Calculated properties

interstitial H in non-crystalline In-Zn oxide of metal ratio In:Zn = 1:1 by HISS (remark: a learned potential made the glass; not checked against measurements; some of its traps are shallow in r2SCAN, and may ionise in a larger cell) => std. dev. over samples of the +1/-1 transition energy level, most stable site for each charge 0.27 eV
oxygen vacancy in 3:1:2 amorphous In-Ga-Zn oxide (In:Ga:Zn cation ratio) by r2SCAN (remark: a learned potential made the glass; not checked against measurements; the RPA puts such levels lower in energy; some of its traps are shallow in r2SCAN, and may ionise in a larger cell) => std. dev. over samples of the +2/0 transition energy level, most stable site for each charge 0.18 eV
interstitial hydrogen in low-density amorphous InGaZnO$_{4}$ (5.24 g/cm³) by DD-PBE0 (remark: a learned potential made the glass; not checked against measurements) => standard deviation among samples of the +1/-1 charge-state transition level, taking the energetically most favourable site for each charge and only hydridic H at charge -1 0.14 eV
oxygen vacancy (V_O) in amorphous gallium zinc oxide with Ga:Zn = 2:1 by HSE06 (relaxed in HSE06) (remark: a learned potential made the glass; not checked against measurements; the RPA puts such levels lower in energy) => std. dev. over samples of the +2/0 transition energy level, most stable site for each charge 0.22 eV
oxygen vacancy (V_O) in amorphous indium zinc oxide with In:Zn = 5:1 by r2SCAN (remark: a learned potential made the glass; not checked against measurements; the RPA puts such levels lower in energy; some of its traps are shallow in r2SCAN, and may ionise in a larger cell) => std. dev. over samples of the +2/0 transition energy level, most stable site for each charge 0.15 eV
hydrogen interstitial (H_i) in a-In-Ga-Zn-O with In:Ga:Zn = 1:1:2 by HISS (remark: a learned potential made the glass; not checked against measurements; some of its traps are shallow in r2SCAN, and may ionise in a larger cell) => std. dev. over samples of the +1/-1 transition energy level, most stable site for each charge 0.21 eV
oxygen vacancy in 10:1:1 amorphous In-Ga-Zn oxide (In:Ga:Zn cation ratio) by HSE06 (relaxed in HSE06) (remark: a learned potential made the glass; not checked against measurements; the RPA puts such levels lower in energy; some of its traps are shallow in r2SCAN, and may ionise in a larger cell) => std. dev. over samples of the +2/0 transition energy level, most stable site for each charge 0.15 eV
a-In$_{2}$O$_{3}$:H_i by DD-PBE0 (remark: a learned potential made the glass; not checked against measurements) => standard deviation among samples of the +1/-1 charge-state transition level, taking the energetically most favourable site for each charge and only hydridic H at charge -1 0.12 eV
an O vacancy in amorphous In-Ga-Zn oxide (In:Ga:Zn = 3:1:1) by HSE06 (relaxed in HSE06) (remark: a learned potential made the glass; not checked against measurements; the RPA puts such levels lower in energy; some of its traps are shallow in r2SCAN, and may ionise in a larger cell) => std. dev. over samples of the +2/0 transition energy level, most stable site for each charge 0.23 eV
hydrogen interstitial (H_i) in a-In-Ga-Zn-O with In:Ga:Zn = 3:2:1 by DD-PBE0 (remark: a learned potential made the glass; not checked against measurements) => standard deviation among samples of the +1/-1 charge-state transition level, taking the energetically most favourable site for each charge and only hydridic H at charge -1 0.14 eV
interstitial H in non-crystalline Ga-Zn oxide of metal ratio Ga:Zn = 1:5 by HSE06 (remark: a learned potential made the glass; not checked against measurements; the RPA puts such levels lower in energy; some of its traps are shallow in r2SCAN, and may ionise in a larger cell) => std. dev. over samples of the +1/-1 transition energy level, most stable site for each charge 0.12 eV
hydrogen interstitial (H_i) in a-In-Ga-Zn-O with In:Ga:Zn = 5:1:3 by r2SCAN (remark: a learned potential made the glass; not checked against measurements; the RPA puts such levels lower in energy; some of its traps are shallow in r2SCAN, and may ionise in a larger cell) => std. dev. over samples of the +1/-1 transition energy level, most stable site for each charge 0.07 eV
oxygen vacancy in 1:2:1 amorphous In-Ga-Zn oxide (In:Ga:Zn cation ratio) by HSE06 (remark: a learned potential made the glass; not checked against measurements; the RPA puts such levels lower in energy) => std. dev. over samples of the +2/0 transition energy level, most stable site for each charge 0.18 eV
interstitial H in non-crystalline In-Ga oxide of metal ratio In:Ga = 1:5 by r2SCAN (remark: a learned potential made the glass; not checked against measurements; the RPA puts such levels lower in energy) => standard deviation among samples of the +1/-1 charge-state transition level, taking the energetically most favourable site for each charge and only hydridic H at charge -1 0.20 eV, std. dev. over samples of the +1/-1 transition energy level, most stable site for each charge 0.18 eV
interstitial H in non-crystalline In-Ga oxide of metal ratio In:Ga = 1:1 by HISS (remark: a learned potential made the glass; not checked against measurements) => standard deviation among samples of the +1/-1 charge-state transition level, taking the energetically most favourable site for each charge and only hydridic H at charge -1 0.09 eV
interstitial H in amorphous In-Ga-Zn oxide (In:Ga:Zn = 4:2:3) by HISS (remark: a learned potential made the glass; not checked against measurements) => standard deviation among samples of the +1/-1 charge-state transition level, taking the energetically most favourable site for each charge and only hydridic H at charge -1 0.21 eV